Computed values

w-AlN:Y with Y at 33.3% of cation sites, (0001) layer under equibiaxial strain of +1%, one Al₃₂Y₁₆N₄₈ special quasi-random cell, domain-wall-free polarity inversion through the h-BN-like layered structure; DFT-PBEsol; P_s = ΔP/2 along the c axis: 98.1 μC cm⁻²